Computed values

simmonsite AlF<sub>6</sub>LiNa<sub>2</sub> / r²SCAN / modulus of rigidity (G): 36.6 GPa / Young's modulus (Y): 92.7 GPa / lateral contraction ratio ν: 0.27 / crystallographic density D<sub>x</sub>: 3.11 g/cm3 / bulk modulus −V(∂P/∂V): 65.9 GPa / universal anisotropy index A^U: 0.25
V-Pd-Pt compound VPd<sub>4</sub>Pt<sub>4</sub> [I4/mmm, tetragonal] / r²SCAN / D(E<sub>F</sub>): 1.17 per eV per atom
cesium lithium strontium bromide (Cs<sub>2</sub>Li<sub>2</sub>SrBr<sub>6</sub>) [C2/m, monoclinic] / r2SCAN+rVV10 shifted to the HSE06 gap / static index of refraction (electronic only): 1.66 / electronic dielectric constant: 2.75 / index of refraction n for 589 nm light: 1.68 / birefringence Δn at long wavelengths: 0.013 / Δn(589 nm): 0.014 / Abbe number (ν<sub>d</sub>): 37
scandium aluminum nitride (Sc<sub>3</sub>AlN<sub>2</sub>) [P6<sub>3</sub>/mmc, hexagonal] / r²SCAN / optical reflectivity R at 450 nm: 33 % / optical reflectivity R at 550 nm: 43 % / optical reflectivity R at 633 nm: 50 % / optical reflectivity R at 650 nm: 48 %